Calculated properties

a Si vacancy with 2 N in place of 2 C beside it near the interface of nitrided SiO2 on the polar faces of 4H-SiC (3.2 Å into the 4H-SiC from interface 1, the Si face, (0001), of 4H-SiC against nitrided SiO2) was studied in hybrid DFT (HSE06) (remark: one site in one model; a broken-symmetry spin state; this method missed its lab check), where its Fermi level above the 4H-SiC VBM at which charge states 0 and -1 have equal formation energy equals 1.54 eV.